DFT results

## chlorine-functionalized SiO2(101) in the α-cristobalite phase with 4.9 Cl per nm², reaction MoOCl4 → MoOCl4* (with its Mo=O added across a bond of the surface's Si, which opens), 1.63 nm² cell
r²SCAN+rVV10 results
d_TS(Mo–O) of the bond formed in the reaction: 2.10 Å
d_TS(O–Si) of the bond formed in the reaction: 1.67 Å
d_TS(O–Si) of the bond cleaved in the reaction: 2.29 Å
lower bound on the imaginary frequency of the transition state: 127 1/cm